Computed values

Formula, Symmetry, Method, Energy relative to the composition-weighted average of Sc2PSbO8 and Sc2PAsO8 in their Cmmm forms [meV per atom]
AsO16P2SbSc4, #71, PBEsol, 2.821